{"compound": "near-interface O vacancy with incorporated NH in model 2 of the a-SiO2/a-InGaZnO4 stack", "system": "in the amorphous InGaZnO4, 2.3 Å away from interface 1", "method": "HISS", "remark": "one site in one model; a metastable level in HSE06; the passivant doesn't stay bonded at the defect; includes a wider rearrangement of the stack; the same calculation in HSE06 missed its lab check", "trap energy E_T − E_V for the +1/0 transition, with respect to the a-InGaZnO4 valence band [eV]": 1.42}
{"compound": "Sn_Ga-H complex near the a-Al2O3/a-InGaZnO4 interface", "system": "in the amorphous InGaZnO4, 2.5 Å away from interface 1", "method": "HISS", "remark": "one site in one model; one charge is only metastable; the glass itself may hold the carrier; includes a wider rearrangement of the stack; the same calculation in HSE06 missed its lab check", "trap energy E_T − E_V for the +2/0 transition, with respect to the a-InGaZnO4 valence band [eV]": 4.04}